Calculated properties

Within RPBE ΔSCF on r2SCAN+rVV10 geometries, a C atom (bonded to O and Co, and to 3 Mo of the surface; one of 4 alike) of intact adsorbed dicobalt hexacarbonyl tert-butylacetylene on pristine Mo(110) (coverage 0.65 × 10¹⁴ cm⁻²) (remark: its lab check passed, but had no case like this; partly dissociated, with a bond stretched by over 18%) is found to have a core-level C 1s binding energy (from the Fermi level, calibrated to one measured line) of 284.66 eV.

A C atom (in C4H10BO2; bonded to 3 H and C; one of 2 alike) of the adsorbed product of the step O-H* + B(OEt)3 → O-B(OEt)2* + EtOH on hydroxylated α-cristobalite SiO$_{2}$(101) (single silanols, 4.9 OH/nm²) (coverage 0.61 × 10¹⁴ cm⁻²) was studied in PBEsol ΔSCF on r2SCAN+rVV10 geometries (remark: its lab check passed, but had no case like this; the product may have lower forms), where its core-level C 1s binding energy (from the vacuum level of the adsorbate-free surface, calibrated to one measured line) equals 290.28 eV.

A C atom (bonded to 3 H and Al; C-Al 1.98 Å) of intact adsorbed AlMe2Cl on β-Si$_{3}$N$_{4}$(10-10) surface with 4.5 NH$_{2}$ and 4.5 NH groups per nm² (coverage 0.76 × 10¹⁴ cm⁻²) was studied in PBEsol ΔSCF on r2SCAN+rVV10 geometries (remark: its lab check passed, but had no case like this), where its core-level C 1s binding energy (from the vacuum level of the adsorbate-free surface, calibrated to one measured line) equals 287.84 eV.

Within RPBE ΔSCF on r2SCAN+rVV10 geometries, a C atom (in C2H5; bonded to 2 H and C, and to Pt of the surface; one of 2 alike) of the adsorbed product of the step ZnEt* → Zn* + Et* (earlier: ZnEt2 dissociates at its bond to Et) on pristine Pt(111) (coverage 0.94 × 10¹⁴ cm⁻²) (remark: its lab check passed, but had no case like this; the program warned about the relaxation's electronic state; the product may have lower forms) is found to have a core-level C 1s binding energy (from the Fermi level, calibrated to one measured line) of 283.29 eV.

A C atom (bonded to H and C, and to O of the surface) of intact adsorbed C2H2 on hydroxylated m-HfO$_{2}$(-111) with terminal and bridging OH coverages of 2.3 and 2.3 nm⁻² (coverage 0.76 × 10¹⁴ cm⁻²) was studied in PBEsol ΔSCF on r2SCAN+rVV10 geometries (remark: its lab check passed, but had no case like this; a bond of the surface opens), where its core-level C 1s binding energy (from the vacuum level of the adsorbate-free surface, calibrated to one measured line) equals 290.51 eV.

A C atom (in C2H6Al; bonded to 3 H and Al; C-Al 1.98 Å) of the adsorbed product of the step AlMe3 → AlMe2* + Me* on bare rutile TiO2(110) (coverage 0.87 per nm²) was studied in PBEsol ΔSCF on r2SCAN+rVV10 geometries (remark: its lab check passed, but had no case like this; the product may have lower forms), where its core-level C 1s binding energy (from the vacuum level of the adsorbate-free surface, calibrated to one measured line) equals 288.75 eV.

A C atom (in C2H6Ga; bonded to 3 H and Ga, and to Al of the surface) of reacted GaMe3 (split into C2H6Ga (on Al and F) and CH3 (on Al)) on AlN(0001), with three F for every four top Al atoms (coverage 1.00 per nm²) was studied in PBEsol ΔSCF on r2SCAN+rVV10 geometries (remark: its lab check passed, but had no case like this; the slab has an unscreened polarization field; the slab's own field lowers the top's lines by roughly 0.55 eV against the substrate's; other products may be lower), where its core-level C 1s binding energy (from the vacuum level of the adsorbate-free surface, calibrated to one measured line) equals 290.52 eV.

A C atom (in C5H5Co; bonded to H, 2 C and Co; one of 5 alike) of the adsorbed product of the step Co(C5H5)(CO)* → Co(C5H5)* + CO* (earlier: CoCp(CO)2 dissociates at its bond to CO) on pristine Rh(111) (coverage 1.01 × 10¹⁴ cm⁻²) was studied in PBEsol ΔSCF on r2SCAN+rVV10 geometries (remark: its lab check passed, but had no case like this; may be in another magnetic state; the product may have lower forms), where its core-level C 1s binding energy (from the Fermi level, calibrated to one measured line) equals 284.00 eV.

Within r2SCAN ΔSCF on r2SCAN+rVV10 geometries, a C atom (bonded to 2 C and 2 Co) of intact adsorbed dicobalt hexacarbonyl tert-butylacetylene on clean (0001) face of Al$_{2}$O$_{3}$ in the alpha phase (coverage 0.73 × 10¹⁴ cm⁻²) (remark: its lab check passed, but had no case like this; a bond of the surface opens) is found to have a core-level C 1s binding energy (from the vacuum level of the adsorbate-free surface, calibrated to one measured line) of 290.15 eV.

A C atom (in C10H8Mg; bonded to H and 2 C, and to 3 Ta of the surface) of reacted MgCp2 (split into C10H8Mg (on Ta) and 2 × H (on Ta)) on pristine Ta(110) (coverage 0.81 × 10¹⁴ cm⁻²) was studied in r2SCAN ΔSCF on r2SCAN+rVV10 geometries (remark: its lab check passed, but had no case like this; other products may be lower), where its core-level C 1s binding energy (from the Fermi level, calibrated to one measured line) equals 284.61 eV.

A C atom (bonded to O and 2 C, and to Pd of the surface; C-O 1.35 Å, C-C 1.43 to 1.52 Å, C-surface Pd 2.16 Å) of intact adsorbed hexafluoroacetylacetone (enol) on bare Pd(111) (coverage 0.95 per nm²) was studied in RPBE ΔSCF on r2SCAN+rVV10 geometries (remark: its lab check passed, but had no case like this), where its core-level C 1s binding energy (from the Fermi level, calibrated to one measured line) equals 285.87 eV.